DFT results

Calculations on In1 O3 Si1 in P-31m (at 600 kelvin) with DFT-r2SCAN yield a cubic forces at classical thermal displacements percent of harmonic of 16, a four phonon percent of heat carrying phonons scattering of 5 and a tunnelling percent of conductivity of 5.